{"formula": "Ir4Rh6Ni3Pt", "sg": "P1", "xc": "DFT-LDA", "remark": "doubtful: it includes the strain energy of another functional's geometry", "mixing energy relative to Ir2Rh3Pt2 and Ir2Rh3Ni2 in the C2/m structure [meV atom⁻¹]": 3.549}